Computed values

Formula & Space group & Method & Remark & net spin moment [μB/atom] \\
\hline
Cs$_{2}$S (caesium sulphide) & Fm$\bar{3}$m, #225 & HSE06+D3 & - & 0.00 \\
half-Heusler LuNiSb & F$\bar{4}$3m, #216 & DFT (r2SCAN) & - & 0.00 \\
ScOI (scandium oxyiodide) & Pmmn, #59 & r2SCAN+rVV10 & - & 0.00 \\
SrZn(CN$_{2}$)$_{2}$ & Ccce, #68 & HSEsol & - & 0.00 \\
MgIn$_{2}$SnO$_{6}$ & R3, #146 & hybrid DFT (HSE06) & - & 0.00 \\
AgMgF$_{5}$ & C2/c, #15 & DFT (r2SCAN) & - & 0.00 \\
BiGaO$_{3}$ & Pmc2$_{1}$, #26 & DFT (r2SCAN) & - & 0.00 \\
RbBa$_{3}$Ca$_{12}$Nb$_{16}$O$_{48}$ & Pmmm, #47 & DFT (r2SCAN) & - & 0.00 \\
BaCdZnAs2 & P4/nmm & HSE06+D3 & - & 0.00 \\
Cs$_{2}$ZnTiO$_{4}$ & I$\bar{4}$, #82 & DFT (r2SCAN) & - & 0.00 \\
GaRhMo$_{3}$O$_{8}$ & Cc, #9 & r2SCAN+U & - & 0.00 \\
NaY$_{3}$Se$_{4}$ & Cmmm, #65 & DFT (r2SCAN) & - & 0.00 \\
Tl$_{2}$CuMgScTe$_{4}$ & R3m, #160 & DFT (r2SCAN) & - & 0.00 \\
Cs$_{4}$GaAlSb$_{2}$Te$_{2}$ & C2, #5 & DFT (r2SCAN) & - & 0.00 \\
Mg$_{16}$Cr$_{3}$S$_{19}$ & R3, #146 & DFT (r2SCAN) & the magnetic order is undecided & 0.32 \\
Sc$_{3}$Hf$_{2}$Ti$_{2}$Ge$_{2}$N$_{10}$ & P$\bar{3}$m1, #164 & r2SCAN+rVV10 & - & 0.00 \\
TiTa$_{3}$CoOs$_{3}$Sb$_{4}$ & R3m, #160 & DFT (r2SCAN) & - & 0.00 \\
TiV$_{2}$Mo$_{6}$ & P$\bar{3}$1m, #162 & revTPSS & - & 0.00 \\
InGaN$_{2}$ & I$\bar{4}$2d, #122 & DFT (r2SCAN) & - & 0.00 \\
HfV$_{3}$O$_{9}$ & Cmc2$_{1}$, #36 & r2SCAN+U & the magnetic order is undecided & 0.00 \\
Ta$_{3}$N$_{2}$ & P6$_{3}$/mmc, #194 & r2SCAN+rVV10 & - & 0.00 \\
Er$_{11}$Ga$_{2}$Si$_{10}$ & Immm, #71 & r2SCAN+rVV10 & 4f moments left out & 0.00 \\
BaZrS3 & P63/mmc & r2SCAN+U & - & 0.00 \\
ScNbN$_{2}$ & R$\bar{3}$m, #166 & DFT (PBEsol) & - & 0.00 \\